Within r2SCAN+rVV10, layered hexagonal phase of Al0.75Sc0.25N containing zinc at 4.17% and silicon at 4.17% of the cation sites, constrained to stay flat (zero pressure, one Al32Sc12Si2Zn2N48 SQS) (remark: not checked against measurements) is found to have a total energy difference with respect to the wurtzite phase of 129.5 meV per formula unit.
Within LDA, zinc-blende Al0.67Sc0.33N co-doped with 2.08% Hf on the cation sublattice and 2.08% C on the anion sublattice (zero pressure, one Al31Sc16HfCN47 SQS) (remark: not checked against measurements) is found to have a total energy difference with respect to the wurtzite phase of 113.7 meV per formula unit.